compound; space group; case; method; remark; result
cubic diamond (carbon); -; substitutional Be impurity, net magnetization 1 μB (q = -1), 0 μB (q = -2); DD-r2SCAN; such values missed their lab check; "classical (Franck-Condon) emission energy for radiative electron capture at charge -1 2.82 eV; vertical defect-to-conduction-band transition energy, initial charge -2 3.54 eV; vertical photoluminescence energy for hole capture at charge -2 2.05 eV; vertical optical ionization energy, hole to the valence band, initial charge state -1 2.77 eV"
alpha-quartz silicon dioxide; -; substitutional Pd impurity at the Si site, net magnetization 1 μB (q = +1), 2 μB (q = 0); HISS; "the spin is unsure; a lower state was found; such values missed their lab check"; "classical (Franck-Condon) emission energy for radiative electron capture at charge +1 6.68 eV; vertical defect-to-conduction-band transition energy, initial charge 0 8.75 eV; vertical photoluminescence energy for hole capture at charge 0 0.22 eV; vertical optical ionization energy, hole to the valence band, initial charge state +1 2.29 eV"
monoclinic hafnia; P2_1/c, #14; substitutional Br impurity at the O site, at the O site with 3 Hf neighbors (average distance 2.08 Å), spin moment 1 μB in the +4 charge state and 0 μB in the +3 charge state; DD-r2SCAN; "it has rearranged away from the named sites; one charge is never the lowest (negative U); such values missed their lab check"; classical (Franck-Condon) emission energy for radiative electron capture at charge +4 4.76 eV
monoclinic zirconium dioxide; -; substitutional Rh impurity at the Zr site, net magnetization 0 μB (q = -1), 1 μB (q = -2); HISS; "one charge is never the lowest (negative U); such values missed their lab check"; "classical (Franck-Condon) emission energy for radiative electron capture at charge -1 0.25 eV; vertical defect-to-conduction-band transition energy, initial charge -2 3.15 eV"